| Crystal | Space group | Theory | Ratio of bulk modulus to shear modulus | Longitudinal wave speed c_L [km/s] | Transverse acoustic velocity [km/s] | Average elastic wave velocity v_m [km/s] | Debye temp. [K] | Minimum lattice thermal conductivity κ_min [W/m·K] |
|---|---|---|---|---|---|---|---|---|
| monoclinic O12SnV4 | C2, #5 | r²SCAN | 1.94 | 4.71 | 2.61 | 2.90 | 352 | 0.92 |